Ba2SrSnSe4 (P2/m), (10-1) surface, ending in BaSnSe2 over Se, from the bulk band edges by r²SCAN+rVV10 -> ionization energy 4.67 eV
(10-11)-oriented bismuth(III) fluoride surface (P-3c1), top layer F, then half a layer of F, half a layer of F and Bi, from the bulk band edges by HSE06 -> ionization energy 9.24 eV